Computed values

DFT-LDA predicts that S-site As (As_S) in LiLuS2 (space group R-3m) (1 out of 14) (remark: doubtful: it includes the strain energy of another functional's geometry) has a substitution energy E_sub of 3.50 eV.
GGA-PBEsol gives Ga-site In (In_Ga) (site 2 of 2) in Ti4AuGa3 (space group P4/mmm) (1 out of 12) a substitution energy E_sub of 0.90 eV.
SOGGA gives Pb substituting for Sn (site 5 of 5) in Sn5Ge8C (space group Cm) (1 in 15) (remark: doubtful: it includes the strain energy of another functional's geometry) a substitution energy E_sub of 0.73 eV.
rMS-RPBEl predicts that Ti-site In (In_Ti) in TiCoSi (space group P-62m) (1 out of 9) (remark: doubtful: it includes the strain energy of another functional's geometry) has a substitution energy E_sub of 2.97 eV.